{"formula": "isolated Na⁰–K⁰ atom pair", "case": "lowest electronic state found, the interaction energy over the bare nuclei's repulsion", "xc": "scalar-relativistic r²SCAN", "remark": "not checked against measurements", "Coulomb screening function at an internuclear distance of 0.4 Å": 0.134, "Coulomb screening function at an internuclear distance of 0.45 Å": 0.112, "Coulomb screening function at an internuclear distance of 0.5 Å": 0.0921, "Coulomb screening function at an internuclear distance of 0.6 Å": 0.0625, "Coulomb screening function at an internuclear distance of 0.7 Å": 0.0443, "Coulomb screening function at an internuclear distance of 0.8 Å": 0.0329}
{"formula": "tetragonal iridium oxide", "sg": "P42/mnm, No. 136", "case": "migration of the fluorine interstitial, in the slowest direction, within the (001) plane", "xc": "r²SCAN + harmonic transition-state theory", "remark": "not checked against measurements; most of the impurity would be trapped at vacancies, so a measured diffusivity would be lower", "log10 of the diffusion coefficient in m²/s at 100 °C": -35.8, "log10 of the diffusion coefficient in m²/s at 400 °C": -22.6, "log10 of the diffusion coefficient in m²/s at 800 °C": -16.4, "diffusion activation energy Q (from the slope of the Arrhenius plot at 400 °C) [eV]": 2.20, "log10 D_0 (D_0 in m²/s, T = 400 °C)": -6.1}
{"formula": "gaseous CHF2", "case": "name: difluoromethyl radical", "xc": "ωB97M-V//ωB97X-D3(BJ)", "weight of C-centered 2p orbitals in the relaxed anion's excess-electron orbital [%]": 56, "weight of C-centered 2s orbitals in the relaxed anion's excess-electron orbital [%]": 18, "weight of F-centered 2p orbitals in the relaxed anion's excess-electron orbital [%]": 18, "added-electron orbital character not attributable to occupied free-atom shells (geometry-optimized anion) [%]": 5, "r.m.s. radius of the attached electron's orbital in the geometry-optimised anion [Å]": 1.4}
{"formula": "H at an interstitial site in amorphous In-Ga oxide (In:Ga = 3:1 at. ratio)", "case": "charge +1, as a hydroxyl whose O is bonded to In at 2.13 Å, Ga at 2.20 Å, In at 2.25 Å, with the next O 2.32 Å from H", "xc": "r2SCAN", "remark": "a learned potential made the glass; this method's wavenumbers just missed their lab check", "harmonic O–H bond-stretching wavenumber [1/cm]": 3632, "O–H bond length [Å]": 0.972, "Bader atomic charge of H [e]": 0.62}
{"formula": "freestanding (111)-oriented HfO2 thin film 5 cation layers thick, cut from the ferroelectric orthorhombic Pca2_1 phase", "case": "polar axis c, with 4 H2O taken up on each face per 45 Å² cell", "xc": "one-shot HSE06 on r²SCAN+rVV10 orbitals and geometries", "remark": "not checked against measurements; includes the effect of the field from its faces' net charge", "surface excess energy per unit area relative to the parent crystal and gaseous H2O at 0 K, averaged over both sides [J/m²]": -0.087, "energy with respect to the bulk monoclinic (P21/c) phase and isolated H2O at 0 K [meV per cation]": 47.5}
{"formula": "CNH2 on the Si/Ti-terminated C54 TiSi2(131) surface (a < b < c setting)", "xc": "rev-vdW-DF2", "shortest C–Si bond length between adsorbate and surface [Å]": 1.84, "shortest C–Ti bond length between adsorbate and surface [Å]": 2.03, "shortest N–Ti bond length between adsorbate and surface [Å]": 2.20, "d(C–N) in the adsorbate [Å]": 1.42, "d(N–H) in the adsorbate [Å]": 1.02}
{"formula": "amorphous SiO2 with 4.1 OH per nm²", "case": "reaction O-H* + SiMe2(NMe2)2 → O-SiMe2(NMe2)* + HNMe2 (first ligand exchange), 1.45 nm² cell", "xc": "RPBE//r²SCAN+rVV10", "remark": "r2SCAN+rVV10 missed its lab check on barriers; a higher saddle may lie on the way; one patch of a glass that a learned potential made; other bonds change too; the saddle covers only a later part of the step", "E_a,rev (from adsorbed products) [eV]": 1.04, "maximum uphill energy along the full pathway through desorption, from any state to any later one [eV]": 1.31}
{"formula": "3C-SiC (F-43m) with As on 1.56% of the Si sites (7.6×10²⁰ cm⁻³)", "case": "periodic array of neutral dopants, at the undoped r2SCAN lattice, no spin-orbit coupling", "xc": "HSE06 on r²SCAN geometries", "remark": "not checked against measurements", "E_F − E_CBM of the pure host at equal electron concentration with a homogeneous compensating background charge [eV]": 0.436}